Calculated properties

| Formula | System | Method | Remark | Apparent activation energy relative to the gas-phase reactant [eV] |
|---|---|---|---|---|
| the reaction RuOF4* → RuF4* + O* on Ru(0001) precovered with 5.9 CH3 per nm² | 1.02 nm² cell | r²SCAN+rVV10//rev-vdW-DF2 | the same calculation in rev-vdW-DF2 missed its lab check on clean surfaces' barriers; any barrier to entering the layer is left out | -4.90 |